α-cristobalite SiO2(101) with 4.9 single silanols per nm², reaction O-Fe(C5H5)* + H2 → O-FeH* + CpH (co-reactant's ligand exchange; following O-H* + FeCp2 → O-Fe(C5H5)* + CpH; the grafted Fe is bonded to one O and one OH of the surface), 1.63 nm² cell | RPBE//r²SCAN+rVV10 (remark: r2SCAN+rVV10 missed its lab check on barriers) | activation barrier from the adsorbed state: 0.91 eV | E_TS relative to separated reactants: 1.10 eV | reverse reaction barrier relative to the adsorbed product state: 0.74 eV | overall barrier height, largest energy difference between any state and a later, higher one, counting desorption: 1.10 eV
silicon (100) surface in the 2×1 reconstruction with one hydrogen atom at each end of every dimer, etch step (*Si)2(*SiH)SiF + HF(g) + H2O(g) → (*Si)2SiF2 + *SiH2 + H2O(g) (HF breaking the Si-Si dimer bond, with H2O as the proton's relay; doped with As; As in place of a subsurface Si, two bonds from the site), 1.18 nm² cell | HSE06-D3(BJ)//r²SCAN+rVV10 (remark: r2SCAN+rVV10 missed its lab check on barriers; a higher saddle may lie on the way; a state is metallic, and so sensitive to the k-mesh; for very heavy doping, and the dopant's effect is uncertain by about 0.1 eV; its electronic state is in doubt; the saddle covers only part of the step) | energy barrier from the adsorbed reactants to the transition state: 1.23 eV